crystal, symmetry, system, functional, calculated band gap [eV]
U2Ir2Sn, P4/mbm, "(100) surface, 11.4 Å film", BEEF-vdW, 0.00
AlZnPS, No. 160, "(11-20) slab, 17.2 Å thick film", DFT-HSE06, 2.68